Computed values

According to HSE06, a P-on-In antisite defect (PIn) in cubic InP [F-43m, cubic] (charge +1, spin 1/2, about C3v symmetry, nucleus: In with 4 P at 2.56 to 2.57 Å, 10.51 Å from the atom with the most spin, mean of 3 alike) (remark: its structure isn't quite that of the measured centre; the isotropic part lacks core polarization) has a ¹¹⁵In HFC tensor principal value closest to zero of 22.2 MHz, an intermediate-magnitude principal value of the ¹¹⁵In hyperfine tensor of 22.4 MHz and an A(¹¹⁵In) principal value (largest in magnitude) of 25.2 MHz.

According to HSE06, the Sn–N complex (SnIn–NO) in c-In₂O₃ (charge +1, spin 1/2, on the In site with 6 O at a mean 2.18 Å, about C1 symmetry, nucleus: In with 5 O at 2.16 to 2.23 Å and 1 N at 2.17 Å, 2.17 Å from the atom with the most spin) (remark: the isotropic part lacks core polarization) has a ¹¹⁵In HFC tensor principal value closest to zero of -164 MHz, an intermediate-magnitude principal value of the ¹¹⁵In hyperfine tensor of -166 MHz and an A(¹¹⁵In) principal value (largest in magnitude) of -168 MHz.